a 5-layer stack of BN in Ab Ca Bc Ab Ba stacking (site order: bottom to top, uppercase = anion) was studied in rev-vdW-DF2 with spin-orbit coupling (remark: not checked against measurements), where its conduction band edge at M with respect to the vacuum level above the slab equals -2.021 eV, its fraction of the CBM probability density in layer 1 from the bottom equals 34 %, its fraction of the CBM probability density in layer 2 from the bottom equals 40 %, its fraction of the CBM probability density in layer 3 from the bottom equals 20 %, its fraction of the CBM probability density in layer 4 from the bottom equals 6 % and its fraction of the CBM probability density in layer 5 from the bottom equals 1 %.
Within HSE06 on r2SCAN+rVV10 geometries, 5L WS2 (AbA BcB AbA CaC AbA) (site order: bottom to top, uppercase = anion) (remark: not checked against measurements) is found to have a CBM energy at the K point referenced to the top-surface vacuum level of -3.852 eV, a fraction of the CBM probability density in layer 1 from the bottom of 0.00 %, a fraction of the CBM probability density in layer 2 from the bottom of 0.00 %, a fraction of the CBM probability density in layer 3 from the bottom of 0.00 %, a fraction of the CBM probability density in layer 4 from the bottom of 100 % and a fraction of the CBM probability density in layer 5 from the bottom of 0.00 %.
Within HSE06 on r2SCAN+rVV10 geometries, a 5-layer stack of MoS2 in AbA BcB CbC BcB CaC stacking (site order: bottom to top, uppercase = anion) (remark: not checked against measurements) is found to have a CBM energy at the K point referenced to the top-surface vacuum level of -4.316 eV, a fraction of the CBM probability density in layer 1 from the bottom of 100 %, a fraction of the CBM probability density in layer 2 from the bottom of 0.00 %, a fraction of the CBM probability density in layer 3 from the bottom of 0.00 %, a fraction of the CBM probability density in layer 4 from the bottom of 0.00 % and a fraction of the CBM probability density in layer 5 from the bottom of 0.00 %.